First-principles data

hybrid DFT (HSE06) predicts that Sc2O2(SeO3) in P21/c, No. 14 has a calculated direct band gap of 5.89 eV and a calculated electronic band gap Eg with SOC included of 5.81 eV.

DFT (r2SCAN) gives TmCuSn in P63/mmc a 5d-projected electron count per Tm site in the occupied bands of 2.2, a band center ε_5d − EF of occupied Tm states of -2.60 eV, a 3d-projected electron count per Cu site in the occupied bands of 9.7, a band center ε_3d − EF of occupied Cu states of -3.31 eV, a 5s-projected electron count per Sn site in the occupied bands of 1.3 and a band center ε_5s − EF of occupied Sn states of -8.11 eV.

r²SCAN+U predicts that the calcium vanadium tungsten oxide Ca2VWO6 in I4/m, No. 87 has a mean Bader basin volume V_Bader of Ca of 11.9 Å^3, a mean Bader basin volume V_Bader of V of 7.5 Å^3, a mean Bader basin volume V_Bader of W of 9.4 Å^3 and a mean Bader basin volume V_Bader of O of 12.6 Å^3.

r²SCAN+U+rVV10 gives FeBr2·4H2O in P21/c, No. 14 an O–H nearest-neighbor distance of 0.97 angstrom, a Fe–O nearest-neighbor distance of 2.07 angstrom and a H–Br nearest-neighbor distance of 2.29 angstrom.

DFT (r2SCAN) predicts that the Ba-Y-Pt-Zn compound BaYPt2Zn2 in P-3m1, No. 164 has a 5p-projected electron count per Ba site in the occupied bands of 6.0, a band center ε_5p − EF of occupied Ba states of -13.85 eV, a 4d-projected electron count per Y site in the occupied bands of 2.3, a band center ε_4d − EF of occupied Y states of -2.97 eV, a 5d-projected electron count per Pt site in the occupied bands of 9.3 and a band center ε_5d − EF of occupied Pt states of -3.14 eV.

DFT (r2SCAN) predicts that CsAl3(Se2O5)3(SeO3)2 in P-62c, No. 190 has a formation energy of -1.45 eV per atom.

r²SCAN shifted to the HSE06 gap gives the strontium yttrium platinum oxide SrY2PtO5 in P4/mbm, No. 127 a refractive index perpendicular to the c axis at 589 nm of 2.18 and a refractive index nc at 589 nm of 2.24.

r²SCAN+rVV10 gives the lanthanum bismuth antimonide LaBiSb2 in P4/mmm, No. 123 a Bi–Sb nearest-neighbor distance of 3.39 angstrom and a La–Sb nearest-neighbor distance of 3.39 angstrom.